Calculated properties

- monoclinic KCrV₂O₇ in No. 13, transition: either: HSE06 fit to orders MFA critical temperature from a fit to magnetic orderings calculated with HSE06 15 K, paramagnetic Curie temperature θp by energy-mapping analysis with HSE06 15 K, magnon bandwidth from HSE06 energy mapping 5 meV